DFT results

Calculations on a H interstitial (H(i)) in V4C (#141) with r2SCAN meta-GGA yield a binding energy of a single interstitial H atom of 0.25 eV, a relaxation volume of one H interstitial of 1.3 Å³ and a change in total cell magnetisation on addition of one hydrogen atom of 0.00 μB.